First-principles data

Q: What does DFT (LDA) give for cubic aluminium nitride [F-43m, no. 216] (+4.5% [110]/[001] shear strain)?
A: The hole effective mass (harmonic mean over directions) is 0.692 m0, the ΔE vs. the undeformed cell is 12.23 meV atom⁻¹ and the shear stress τ is 8.523 GPa.